compound & space group & system & functional & result \\
\hline
ScCu3Al2O6 & P-3m1 & - & r2SCAN & conduction-band effective mass 0.67 m0 \\
Bi₂Si₂O₇ & C2/m & at 12 GPa & r2SCAN+D3(BJ) & softest optical mode frequency at q = 0 (negative if unstable) 71.93 cm^-1; mean electronic dielectric constant ε_∞ 4.245; polarization-averaged long-wavelength refractive index 2.060 \\
Li₃UO₄ (lithium uranium oxide) & I4/mmm & [100] axis strained by +3%, remaining dimensions unchanged & OFR2 & net spin moment 0.12 μB per atom \\
Au₂GeSTe₂ & P3m1 & - & r2SCAN+SOC & atomic volume 22.3 Å^3/atom \\